## rhombohedral Ba2Mg3In (#166)
AM05 results
DOS within ~0.2 eV of EF: 0.835 states/eV per atom

## trigonal HfMoS3Te (#156), at 4 GPa
r²SCAN+D3(BJ) results
DOS within ~0.2 eV of EF: 0.593 states/eV per atom

## rhombohedral Ir2Cu2Ni (#166), on the lattice of Ir2Cu2Pd
DFT-PBEsol results
DOS within ~0.2 eV of EF: 0.946 states/eV per atom
spin polarization P close to the Fermi level: -13.01 %
maximum site-projected spin moment: 0.287 Bohr magnetons

## orthorhombic La2Au4Zn2GaSn (#21)
DFT-PBEsol results
DOS within ~0.2 eV of EF: 0.570 states/eV per atom

## RuGe2 (C2/m)
mBEEF results
DOS within ~0.2 eV of EF: 0.151 states/eV per atom

## AgIn2Ga (Cm)
HISS results
remark: doubtful
DOS within ~0.2 eV of EF: 0.274 states/eV per atom
average band velocity magnitude at EF: 11.76 10⁵ m/s

## tetragonal MgTiPdIn (#99)
vdW-DF results
DOS within ~0.2 eV of EF: 0.867 states/eV per atom

## orthorhombic Ti2PdSi2 (#71)
r²SCAN+SOC results
DOS within ~0.2 eV of EF: 0.695 states/eV per atom

## rhombohedral Ca2CuB (#160)
HISS+SOC results
DOS within ~0.2 eV of EF: 0.513 states/eV per atom

## Nb8Ga (Fmmm)
r²SCAN+D3(BJ) results
DOS within ~0.2 eV of EF: 0.865 states/eV per atom

## orthorhombic Hf2PtPd (#65)
DFT-r2SCAN results
DOS within ~0.2 eV of EF: 0.825 states/eV per atom
average band velocity magnitude at EF: 5.443 10⁵ m/s

## AgZr3 (I4/mmm)
DFT-r2SCAN results
DOS within ~0.2 eV of EF: 1.148 states/eV per atom
average band velocity magnitude at EF: 2.897 10⁵ m/s
ρ0λ averaged over transport directions: 12.15 10⁻¹⁶ Ω m²
basal-plane resistivity scaling figure of merit (ρ0λ): 11.73 10⁻¹⁶ Ω m²
c-axis resistivity–mean free path product: 13.08 10⁻¹⁶ Ω m²

## HfSi (P63/mmc)
DFT-HSE06 results
DOS within ~0.2 eV of EF: 0.120 states/eV per atom

## tetragonal Mo7Cu (#123)
DFT-r2SCAN results
DOS within ~0.2 eV of EF: 0.848 states/eV per atom

## rhombohedral ordered InP0.25Sb0.75 (#160), on the lattice of Ga4PSb3
rMS-RPBEl results
DOS within ~0.2 eV of EF: 0.032 states/eV per atom

## tetragonal V2NbSi2 (#127), on the lattice of Ti2NbSi2
DFT-HSE06 results
DOS within ~0.2 eV of EF: 0.529 states/eV per atom

## hexagonal Zr3Ti3Ge2As (#189), +2% biaxial strain in the (0001) plane
DFT-PBEsol results
DOS within ~0.2 eV of EF: 0.394 states/eV per atom
avg. in-plane stress (+ = tension): 4.537 GPa

## Zr2TiN (Immm)
DFT-PBEsol results
DOS within ~0.2 eV of EF: 0.764 states/eV per atom
average band velocity magnitude at EF: 2.934 10⁵ m/s
Hill shear modulus: 70.55 GPa
isotropic Young's modulus in the Voigt–Reuss–Hill (VRH) scheme: 182.8 GPa
unscreened plasma energy averaged over polarisation directions: 3.715 eV
ρ0λ averaged over transport directions: 13.31 10⁻¹⁶ Ω m²

## tetragonal BaAu2Ga2 (#139)
vdW-DF-C09 results
DOS within ~0.2 eV of EF: 0.572 states/eV per atom

## GeNb3C3Sn (Pmm2), +1% biaxial strain in the (001) plane
r²SCAN+rVV10 results
DOS within ~0.2 eV of EF: 0.465 states/eV per atom
total energy per atom referenced to zero strain: 1.270 meV atom⁻¹
avg. in-plane stress (+ = tension): 1.227 GPa

## WCr2 (Fd-3m)
optB86b-vdW results
DOS within ~0.2 eV of EF: 1.495 states/eV per atom

## VO2 (P63/mmc)
r²SCAN+rVV10 results
DOS within ~0.2 eV of EF: 0.414 states/eV per atom
spin polarization P close to the Fermi level: -74.52 %
maximum site-projected spin moment: 0.795 Bohr magnetons

## monoclinic Cu5In (#12)
LDA (VWN) results
DOS within ~0.2 eV of EF: 0.312 states/eV per atom

## trigonal ReFePd (#156), on the lattice of ReFeNi
r²SCAN+SOC results
DOS within ~0.2 eV of EF: 0.848 states/eV per atom